Computed values

## Mg2Ir3Ga2 in R-3m
r²SCAN results
formation energy: -0.43 eV/atom